| formula | symmetry | case | functional | result |
|---|---|---|---|---|
| Bi<sub>2</sub>PbSr | P4/mmm | - | PET-OMAD-S (machine-learned potential) | bulk modulus K 42 GPa |
| Zr2Ta2NbCo | C2/m | - | r2SCAN | formation enthalpy -0.07 eV/atom |
| AuCaGaLa | F-43m | - | HSE06 | DOS near E<sub>F</sub> (about ±0.2 eV) 0.473 states/eV per atom; mean Fermi speed 6.466 10⁵ m/s |
| Ni<sub>5</sub>Ru<sub>4</sub> | I4/mmm | at the lattice parameters of Ru<sub>4</sub>Ir<sub>5</sub> | HSE06 | calculated VBM–CBM gap 0.00 eV |